First-principles data

[r²SCAN] Ag1 Cu2 S4 Ta1 (#111): peak center of the strongest Raman line = 414 1/cm, area % of the strongest Raman peak = 38, Raman scattering efficiency S of the strongest mode = 970 ×10⁻⁹ per cm per sr, Raman efficiency (total) = 2500 ×10⁻⁹ per cm per sr, Tr(ε_∞)/3 = 5.31
[r2SCAN+rVV10 and r2SCAN] As1 Ge1 In1 S1 (#156): peak center of the strongest Raman line = 141 1/cm, area % of the strongest Raman peak = 46, Raman scattering efficiency S of the strongest mode = 12000 ×10⁻⁹ per cm per sr, Raman efficiency (total) = 25000 ×10⁻⁹ per cm per sr, Tr(ε_∞)/3 = 9.13
[r²SCAN] I1 O6 Pb1 Rb1 (#182): peak center of the strongest Raman line = 563 1/cm, area % of the strongest Raman peak = 63, Raman scattering efficiency S of the strongest mode = 490 ×10⁻⁹ per cm per sr, Raman efficiency (total) = 780 ×10⁻⁹ per cm per sr, Tr(ε_∞)/3 = 3.20
[r2SCAN+rVV10 and r2SCAN] Hg1 P2 (#160): peak center of the strongest Raman line = 435 1/cm, area % of the strongest Raman peak = 37, Raman scattering efficiency S of the strongest mode = 11000 ×10⁻⁹ per cm per sr, Raman efficiency (total) = 31000 ×10⁻⁹ per cm per sr, Tr(ε_∞)/3 = 16.78
[r²SCAN] Li1 Nd1 O6 Ti2 (#26): peak center of the strongest Raman line = 600 1/cm, area % of the strongest Raman peak = 10, Raman scattering efficiency S of the strongest mode = 390 ×10⁻⁹ per cm per sr, Raman efficiency (total) = 3800 ×10⁻⁹ per cm per sr, Tr(ε_∞)/3 = 5.16
[r²SCAN] YSi2 (P6/mmm): peak center of the strongest Raman line = 416 1/cm
[r2SCAN+rVV10 and r2SCAN] Cu1 K2 S4 V1 (#70): peak center of the strongest Raman line = 420 1/cm, area % of the strongest Raman peak = 45, Raman scattering efficiency S of the strongest mode = 2200 ×10⁻⁹ per cm per sr, Raman efficiency (total) = 4800 ×10⁻⁹ per cm per sr, Tr(ε_∞)/3 = 4.85
[r²SCAN] Ba3 O9 Sc2 Te1 (#186): peak center of the strongest Raman line = 698 1/cm, area % of the strongest Raman peak = 25, Raman scattering efficiency S of the strongest mode = 81 ×10⁻⁹ per cm per sr, Raman efficiency (total) = 320 ×10⁻⁹ per cm per sr, Tr(ε_∞)/3 = 3.97
[r2SCAN+rVV10 and r2SCAN] Mg2 Se1 Te1 (#160): peak center of the strongest Raman line = 145 1/cm, area % of the strongest Raman peak = 42, Raman scattering efficiency S of the strongest mode = 53 ×10⁻⁹ per cm per sr, Raman efficiency (total) = 130 ×10⁻⁹ per cm per sr, Tr(ε_∞)/3 = 4.67
[r2SCAN+rVV10 and r2SCAN] SrAu2SnSe4 (I222): peak center of the strongest Raman line = 181 1/cm, area % of the strongest Raman peak = 57, Raman scattering efficiency S of the strongest mode = 17000 ×10⁻⁹ per cm per sr, Raman efficiency (total) = 30000 ×10⁻⁹ per cm per sr, Tr(ε_∞)/3 = 7.54
[r²SCAN] Al1 Ga1 Se4 Zn1 (#82): peak center of the strongest Raman line = 141 1/cm, area % of the strongest Raman peak = 52, Raman scattering efficiency S of the strongest mode = 1700 ×10⁻⁹ per cm per sr, Raman efficiency (total) = 3300 ×10⁻⁹ per cm per sr, Tr(ε_∞)/3 = 6.19
[r2SCAN+rVV10 and r2SCAN] Cd2 Mg2 Se3 Te1 (#5): peak center of the strongest Raman line = 65 1/cm, area % of the strongest Raman peak = 38, Raman scattering efficiency S of the strongest mode = 240 ×10⁻⁹ per cm per sr, Raman efficiency (total) = 620 ×10⁻⁹ per cm per sr, Tr(ε_∞)/3 = 5.41